Simulation summary

Q: What does r2SCAN give for Cs2Am(AsO4)2 (I41/amd)?
A: The magnitude of the As quadrupole coupling constant is 14.2 MHz and the frequency of the uppermost As NQR line is 8.15 MHz.

Q: What does r2SCAN give for LaY2Al (Amm2)?
A: The closest La–La contact distance is 3.05 Å, the Y–Al nearest-neighbor distance is 3.22 Å and the closest Y–Y contact distance is 3.27 Å.

Task: estimate the r²SCAN+rVV10 result for Ca2Li2CsBr7 (#139).
Answer: ΔE_hull 18 meV per atom, cohesive energy 3.64 eV per atom and calculated density 3.64 g/cm^3

Q: What does r2SCAN give for Re4NdSi2 (#58)?
A: The bare plasma frequency ωpl is 2.40 eV, the rms band velocity at the Fermi level is 3.09 ×10⁵ m/s, the λ × ρ0 is 28.2 ×10⁻¹⁶ Ω m², the lowest plasma frequency ωp is 1.19 eV, the Drude plasma energy (maximum over directions) is 3.64 eV and the electrical resistivity times electron mean free path (ρ·λ) for transport along the best axis is 12.9 ×10⁻¹⁶ Ω m².

Q: What does r²SCAN+U give for SrVO3 (I4/mcm)?
A: The B/G ratio is 1.84, the longitudinal speed of sound is 7.50 km/s, the shear-wave speed cs is 4.21 km/s, the average speed of sound is 4.69 km/s, the θD is 618 K and the minimum phonon thermal conductivity is 1.7 W/(m K).

Task: estimate the r²SCAN shifted to the HSE06 gap result for Cs2SiH6 (P-3m1).
Answer: lowest photon energy with direct absorption coefficient α_dir ≥ 1 μm⁻¹ 4.47 eV, computed absorption edge offset above Eg 1.21 eV, lowest photon energy with direct absorption coefficient α_dir ≥ 10 μm⁻¹ 4.89 eV, optical absorption coefficient for vertical transitions at a wavelength of 589 nm 0.00 per μm and photovoltaic efficiency limit of a 0.5 μm film from direct optical transitions 0.1 %

Task: estimate the r2SCAN result for Al3Au8Ca3 (#12).
Answer: ρ × λ (worst axis) 25.3 ×10⁻¹⁶ Ω m²

Q: What does r2SCAN give for Ir3Y3Si (#12)?
A: The mean atoms-in-molecules (AIM) charge on Y is 1.69 e, the mean atoms-in-molecules (AIM) charge on Ir is -1.97 e and the mean atoms-in-molecules (AIM) charge on Si is 0.81 e.